Calculated properties

Calculations on Zr2FeNiSb2 (I-42d) (temperature: 600, bands: hse06, doping: 21) with Boltzmann transport with scattering in proportion to the density of states (r²SCAN's bands fitted to HSE06's, with spin-orbit coupling) yield a S (n-type, 10²¹ cm⁻³, 600 K, 1/τ ∝ DOS) of -40 μV/K and a thermoelectric power for 10²¹ holes/cm³ at 600 K assuming a relaxation time inversely proportional to the density of states of 137 μV/K.

With PBE0, we obtain for HfO4Sn (Pmc2_1) a magnetization M of 0.00 μ_B/atom.

Calculations on Ba2CsIr (Cmcm) with DFT (r2SCAN) yield a current spin polarization P (majority minus minority) of 0.00 %, a lowest intraband plasma frequency over all polarization directions of 1.68 eV, a maximum directional plasma frequency ωp,max of 2.33 eV, a ρ0λ of 37.9 10⁻¹⁶ Ω m², a resistivity–mean free path product along the most favorable axis of 30.8 10⁻¹⁶ Ω m² and a ρ0λ along the worst transport axis of 59.5 10⁻¹⁶ Ω m².

Calculations on MoO3 (Pbcn) with hybrid DFT (HSE06) (remark: without LO-TO splitting) yield a maximum zone-center phonon frequency (no LO-TO splitting) of 1080 cm⁻¹. Experiment gives MoO3 (α, orthorhombic, Pnma) a highest zone-centre phonon of 995 cm⁻¹ (powder, Raman-active modes only, Raman scattering).

With r²SCAN+D4, we obtain for ordered LaScTe0.5Se2.5 (Amm2) a shear modulus G of 22 GPa and a modulus of elasticity in tension of 60 GPa.

Calculations on ordered Mg0.5Zn0.5S (Pna2_1) with hybrid DFT (HSE06) yield a volume per atom of 21.3 Å^3/atom.

With DFT-PBEsol, we obtain for Zr2ZnSi2As2 (P-4m2) a shear modulus G of 73 GPa and a modulus of elasticity in tension of 180 GPa.

With perturbation theory (r²SCAN), we obtain for N2WZn (P6_3/mmc) a high-frequency dielectric constant used as input to AMSET of 11.9.